When a neutral H interstitial in Y2TaNbSi2 (P-4m2) (24-atom cell) is calculated with BLYP, the near-Fermi-level density of states (DOS, window half-width ≈ 0.4 eV) is 0.686 states/eV per atom.

We ran hybrid DFT (HSE06) on hexagonal Ga<sub>3</sub>MnCa<sub>3</sub>Ge<sub>2</sub> (P-62m) (remark: doubtful: it includes the strain energy of another functional's geometry) and found that its formation energy from the elements is -0.45 eV atom⁻¹.

When Zr4NiC3 (P63/mmc) is calculated with PBEsol+DMFT, the maximum long-time d-shell magnetic moment in the paramagnetic phase is 0.050 μ_B and the largest instantaneous d-shell magnetic moment is 1.014 μ_B.

We ran hybrid DFT (HSE06) on the point defect Mo<sub>W</sub> in monoclinic V<sub>2</sub>WTaC<sub>4</sub> (P2/m) (1 of 4 replaced) (remark: doubtful: it includes the strain energy of another functional's geometry) and found that its substitution energy E<sub>sub</sub> is -0.26 eV.